DFT results

formula, functional, remark, iodine-silicon distance in the activated complex (bond being broken) [Å], net QTAIM charge on the adsorbate in the transition state [e], ΔE_ZPE‡ for the forward reaction [eV]
reaction cyclo[CH(SiI2)CHCHCHCH]* → cyclo[CH(SiI)CHCHCHCH]* + I* on Si-terminated hexagonal MoSi2(10-11), rev-vdW-DF2, "the saddle has no imaginary mode on a rigid slab; the barrier may be too low, as DFT didn't follow the whole path", 3.29, -1.27, -0.01